{"formula": "YMgPt₆ intermetallic", "sg": "P4/mmm, tetragonal", "xc": "r²SCAN", "400–700 nm absorption cross section per volume of a sphere in water in the small-particle limit [μm²/μm³]": 10, "700–1350 nm absorption cross section per volume of a sphere in water in the small-particle limit [μm²/μm³]": 5.4}
{"formula": "TlV(SO4)2", "sg": "P-3", "xc": "r²SCAN+U", "number of electrons in occupied 3p states per S atom": 1.2, "occupied S 3p band centre relative to the VBM [eV]": -7.53, "number of electrons in occupied 2p states per O atom": 4.9, "occupied O 2p band centre relative to the VBM [eV]": -4.25}
{"formula": "Cu₂Ge₂La₃Rh₂Si₂", "sg": "Immm, orthorhombic", "xc": "r²SCAN", "number of electrons in occupied 3d states per Cu atom": 9.7, "barycentre of the filled part of the Cu 3d band referenced to the Fermi energy [eV]": -3.44, "number of electrons in occupied 4s states per Ge atom": 1.3, "barycentre of the filled part of the Ge 4s band referenced to the Fermi energy [eV]": -8.56, "number of electrons in occupied 4p states per Ge atom": 3.1, "barycentre of the filled part of the Ge 4p band referenced to the Fermi energy [eV]": -2.40}
{"formula": "Ag6ZnGa5", "sg": "C2/m", "xc": "r²SCAN", "elastic stiffness constant C44 [GPa]": 5.0, "elastic stiffness constant C55 [GPa]": 15.3, "elastic stiffness constant C66 [GPa]": 22.3, "elastic stiffness constant C15 [GPa]": 21.5, "elastic stiffness constant C25 [GPa]": -10.1, "elastic stiffness constant C35 [GPa]": 11.8}
{"formula": "Cs2Ba(SeO3)2", "sg": "R-3m", "xc": "r²SCAN+SOC", "r2SCAN-calculated gap including spin-orbit effects [eV]": 4.67}
{"formula": "Br₃ClNp", "sg": "Pmma, orthorhombic", "xc": "HSE06", "theoretical bandgap [eV]": 2.82}
{"formula": "C₁₄H₁₀N₄", "sg": "P2₁/c, monoclinic", "xc": "r²SCAN+rVV10", "dNN(C–H) [Å]": 1.08, "dNN(C–N) [Å]": 1.15, "nearest-neighbour C–C distance [Å]": 1.39}
{"formula": "C₁₂H₂₃Al₂NO", "sg": "P1̄, triclinic", "xc": "r²SCAN+rVV10", "average volume per atom [Å^3/atom]": 9.0}